crystal & system & method & remark & d(F–Si) at the defect (64-atom host supercell, 1 k-point) [angstrom] \\
\hline
silicon & F-Au pair (F$_{i}$–Au$_{Si}$), q = 0, point group C1 & PBEsol at r2SCAN's lattice & the ground state's spin is unsure; further local modes may be missing & 1.640 \\